Task: estimate the PBE0@PBE result for Li4SrSe2I2 in #123.
Answer: computed bandgap energy 3.86 eV

Task: estimate the DFT (PBEsol) result for a two-dimensional structure of Hf3S4Se2.
Answer: ionization energy 5.87 eV